crystal  symmetry  case  functional  result
TiAlN2  I41/amd  S migration by the interstitial mechanism, at rest S takes a site of N and pushes that atom out, at the highest saddle for diffusion in three dimensions, S next to 2 N and 1 Al and 1 Ti, host Al displaced off the lattice sites  r²SCAN  Bader charge of S -0.21 e; Bader volume of S 11.4 Å³
zinc-blende ZnS  F-43m  vacancy of Zn, charge -2  r²SCAN  Bader charge of S (mean over 4 atoms 2.2 Å from the defect's centre) -0.89 e; Bader charge of Zn (mean over 12 atoms 3.7 Å from the defect's centre) 0.93 e